First-principles data

## Ba2AuI3 (space group P2_1/m, No. 11)
r2SCANh results
calculated band gap: 2.30 eV

## Mg4MnTaN6 (space group C2, No. 5), (10-1) surface
DFT-r2SCAN results
work function: 4.50 eV

## CoHPO3·H2O (space group Ama2, No. 40)
r2SCAN+U+rVV10 results
shear modulus: 11 GPa
Young's modulus: 29 GPa

## Rb2NaPO4 (space group P2_13, No. 198)
DFT-HSE06 results
calculated band gap: 5.74 eV